DFT results

Calculations on SiS3 (space group Pmma) with r2SCAN+rVV10 yield a magnetization M of 0.0 μ_B/atom.